The reaction O-H* + Mo(NtBu)2(NMe2)2 → O-Mo(NtBu)(NHtBu)(NMe2)2* (Mo(NtBu)2(NMe2)2 = bis(tert-butylimido)bis(dimethylamido)molybdenum) on hydroxylated monoclinic ZrO₂ (-111) surface with a bridging OH density of 4.5 nm⁻² (supercell area of 1.33 nm²) was studied in r2SCAN+rVV10 (remark: not checked against measurements; the product is barely a minimum), where its reaction energy to the adsorbed products, relative to the separated reactants equals -1.92 eV. An added F atom (bonded to 2 In at 2.09 to 2.15 Å with an angle of 109°; 1.5 Å into the amorphous In2O3 from the interface) at an O vacancy with added 2 F (charge 0; 0.8 Å into the amorphous In2O3 from the interface) in a stack of all-amorphous HfO₂-on-In₂O₃ stack was studied in PBEsol ΔSCF on HSE06 geometries (remark: atoms' shifts narrowly missed their lab check; one small model of the interface), where its E_CL(F 1s) − E_VBM(a-In₂O₃) on a binding-energy scale calibrated to one measured line equals 682.83 eV. monoclinic (P21/c) ZrO2 with Zn on 6.25% of the cation sites and compensating vacancies on 3.12% of the O sites (stress-free, one quasi-random Zr30Zn2O62 cell) was studied in r2SCAN+rVV10 (remark: not checked against measurements), where its short lattice constant of the pseudocubic cell equals 5.142 Å, its pseudocubic lattice parameter b_pc, with a_pc ≤ b_pc ≤ c_pc equals 5.205 Å and its max(a_pc, b_pc, c_pc) equals 5.300 Å. a single Mg-for-Co substitution 3.0 Å under the mixed Co–Si termination of CoSi(100) was studied in RPBE on rescaled rev-vdW-DF2 geometries (remark: the same calculation in rev-vdW-DF2 missed its lab check on pure metals), where its E_seg (vs. equivalent site 4.3 Å deep, negative when this site is preferred) equals -0.39 eV. Within PBEsol on r2SCAN+rVV10 geometries, Ge-doped anatase TiO₂ (4 Ge replacing Ti per 8 f.u.) (one SQS realization, zero-stress geometry, s.g. P2221, axes in the parent anatase setting with a ≤ b) (remark: not checked against measurements) is found to have a mean Born dynamical charge of germanium in the a direction of 4.58 e, an average Born dynamical charge of Ge along b of 4.58 e, a mean Z*_cc(Ge) of 4.50 e, a mean Born dynamical charge of titanium in the a direction of 5.74 e, an average Born dynamical charge of Ti along b of 5.74 e and a mean Z*_cc(Ti) of 4.99 e. the aqueous ([As(HPO₄)(OH)₄]⁻ + 2 H⁺)/([As(HPO₄)(OH)₂]⁻ + 2 H₂O) half-cell (n = 2) (ligand, in any protonation state: phosphate) was studied in LC-ωPBE-D3(BJ)/SMD//B3LYP-D4 with no outer waters (remark: the same calculation in ωB97M-V/SMD missed its lab check; the method's mean absolute error on like measurements is 0.44 V), where its standard half-cell reduction potential versus SHE equals 0.61 V. An O atom (bonded to 2 Ga and 2 Zn at 1.90 to 2.15 Å) in a-InGaZnO (In:Ga:Zn = 2:3:1) (quenched sample no. 2, free of defects) was studied in r2SCAN meta-GGA (remark: such values missed their lab check; a learned potential made the glass), where its oxygen-17 quadrupolar coupling C_Q equals -2.34 MHz and its electric-field-gradient (EFG) asymmetry η equals 0.39. A surface Ru atom (bonded to 6 Al and 4 Ru, and to 2 C of the adsorbate; 0.2 Å above the adsorbate-free surface's top heavy atom; one of 2 alike) beside intact adsorbed aniline on bare RuAl(110) (coverage 1.00 per nm²) was studied in r2SCAN ΔSCF on r2SCAN+rVV10 geometries (remark: its lab check passed, but had no case like this), where its Ru 3d5/2 core-level shift with respect to the substrate line equals 0.21 eV, its Ru 3d5/2 BE shift from the substrate line (initial-state part only) equals 0.21 eV and its final-state term of ΔE_B(Ru 3d5/2) relative to the substrate peak equals 0.00 eV.